Calculated properties

With HISS, we obtain for the AgCuAu2Sn2 (110) surface (space group #67) (5.3 Å thick layer) a theoretical band gap of 0.00 eV.

Calculations on RbCdInI6 (space group #149) with r2SCAN yield a crystal density of 4.304 g cm⁻³, an average nearest-neighbour interatomic distance of 3.031 Å, an a-axis lattice constant of 7.637 Å, a unit cell dimension c of 8.204 Å and an average bond length from I to its 2 closest atoms of 2.973 Å.

With MACE-MPA-0 (machine-learned potential), we obtain for In substituting for Ge in Ca5GaGe2 (space group I4/mcm) (1 in 8) a substitution energy E_sub of 0.83 eV.

With HSE12, we obtain for LiSrSb (space group #129) a theoretical band gap of 1.45 eV.

With PBEsol, we obtain for Fe substituting for In in CaLa2InO (space group P2/m) (1 in 6) a density of states within about 0.4 eV of the Fermi energy of 0.692 states/eV per atom, a spin polarization near the Fermi level of -9.50 %, a net spin magnetization integrated over the cell of 1.544 μ_B and a largest local spin magnetic moment μ_spin of 2.624 μ_B.

With vdW-DF, we obtain for the CrRh2 (001) surface (space group #141) (22.6 Å thick layer) a net spin moment of 0.55 Bohr magnetons per atom.

Calculations on K2MnCl4Br2 (space group I4/mmm) with vdW-DF2 (remark: doubtful: it includes the strain energy of another functional's geometry) yield a formation energy from the elements of -1.60 eV/atom.

Calculations on the HfGeO4 (001) surface (space group #18) (11.0 Å thick layer) with LDA yield an electron affinity of 2.79 eV.

With HISS, we obtain for the neutral Zn vacancy in ZnPVO5 (space group #15) (32-site supercell) (remark: doubtful) a theoretical maximum gap around the Fermi energy of 1.220 eV.

With GLLB-SC, we obtain for Tl2Se5 (space group #12) an average electron effective mass of 0.21 m0.

Calculations on the neutral Mg vacancy in Mg3Y3CuZnGa (space group #143) (27-site supercell) with r2SCAN yield a mean radial shift ⟨Δr⟩ of the defect's first neighbours (negative if inward) of 0.001 Å and a largest host-atom relaxation distance of 0.097 Å.

Calculations on neutral antisite Ga on the Al sublattice (site 1 of 2) in ordered Ga0.5Al0.5Sb (space group #21) (24-atom simulation cell, with respect to the elemental phases) with r2SCAN+D3(BJ) yield a ΔE_f of 0.04 eV.

Calculations on BaLaZrTiN5 (space group #139) with PBEsol yield a volume per atom of 14.9 Å^3/atom.

Calculations on TiTe (space group #187) with r2SCAN yield a density of states within about 0.4 eV of the Fermi energy of 0.509 states/eV per atom.

Calculations on the TiIr2 (100) surface (space group #65) (7.7 Å thick layer) with TM yield a surface formation energy of 3.55 J/m^2.

With HSE06, we obtain for Mg2In3MnS8 (space group R-3m) a density of states within about 0.4 eV of the Fermi energy of 0.129 states/eV per atom, a spin polarization near the Fermi level of 99.77 % and a largest local spin magnetic moment μ_spin of 4.244 μ_B.

Calculations on MgAgZn2 (space group I-4m2) with HSE12 yield a density of states within about 0.4 eV of the Fermi energy of 0.194 states/eV per atom.

Calculations on the half-Heusler TiNiGe (110) surface (space group #216) (5.9 Å thick layer) with HSE06 (remark: doubtful) yield a work function of 4.19 eV.

Calculations on a neutral interstitial N atom in Ti3In (space group #225) (32-site supercell) with HSE06 (remark: doubtful) yield a net spin magnetization integrated over the cell of 20.78 μ_B.

Calculations on HfSn3S4Se2Te2 (space group #8) with r2SCAN+D3(BJ) yield an average bond length from Hf to its 6 closest atoms of 2.696 Å and an average bond length from Sn to its 6 closest atoms of 2.706 Å.

With vdW-DF-cx, we obtain for Ni2Ge (space group #194) a density of states within about 0.4 eV of the Fermi energy of 0.586 states/eV per atom.

Calculations on the TiNiSi-type LaPdSn (001) surface (4.0 Å thick layer) with PBEsol yield a work function of 2.77 eV.

Calculations on a sheet of MgI2 (space group R-3m) (1 layer) with r2SCAN+rVV10 yield a cleaving energy of 0.18 J/m^2.

With r2SCAN, we obtain for a neutral Ba interstitial in Ba3NiN2O (space group #123) (28-site supercell) a theoretical highest occupied to lowest unoccupied eigenvalue gap of 0.140 eV.

With r2SCAN+D3(BJ), we obtain for a 2D sheet of 1T-Ta2CS2 (1L) a density of states within about 0.2 eV of the Fermi energy of 0.268 states/eV per atom.

Calculations on the Zn3SSe2 (010) surface (space group #9) (11.8 Å thick layer) with LDA (remark: doubtful: it includes the strain energy of another functional's geometry) yield a surface formation energy of 0.64 J/m^2.

Calculations on a Cu atom occupying an Ag lattice site (site 2 of 2) in KAgCdSe2 (space group #2) (1 of 6 replaced) with HSE06 yield a theoretical maximum gap around the Fermi energy of 2.504 eV and a theoretical highest occupied to lowest unoccupied eigenvalue gap of 2.504 eV.

With PBEsol+D3(BJ), we obtain for a Cl atom occupying a S lattice site in CuAlSTe (space group #24) (1 of 8 replaced) (remark: doubtful: it includes the strain energy of another functional's geometry) a substitution energy E_sub of 1.63 eV.

Calculations on the Hf2CSe (11-20) surface (space group #160) (10.1 Å thick layer) with vdW-DF3-opt2 yield a work function of 4.13 eV.

With r2SCAN, we obtain for Ag2SnS2Te (space group #36) an average electron effective mass of 0.09 m0.

Calculations on an I atom occupying a S lattice site in ordered AlTe0.25Se0.5S0.25 (space group #156) (1 of 4 replaced) with rev-vdW-DF2 yield an a-axis lattice constant of 3.841 Å, a unit cell dimension c of 16.57 Å and a change in cell volume per atom of 2.665 %.

With HSE12s, we obtain for a N atom occupying a S lattice site (next to 2 Mo and 1 W) in a sheet of ordered W0.5Mo0.5SSe (1 of 12 replaced) (remark: doubtful) a valence band maximum below the vacuum level of 5.46 eV.